First-principles data

formula & space group & case & functional & remark & result \\
\hline
Cr & Im$\bar{3}$m, cubic & substitutional cobalt ($\mathrm{Co_{Cr}}$), 6.25% Co-doped & GGA-PBEsol & doubtful & lattice constant a 2.816 Å; mean distance from the doped site to its 8 nearest neighbours 2.454 Å; change in volume per atom 0.096 % \\
Se$_{3}$YZr & P$\bar{1}$, triclinic & - & r2SCAN meta-GGA & - & lattice constant a 3.887 Å; lattice constant b 7.808 Å; lattice constant c 8.077 Å \\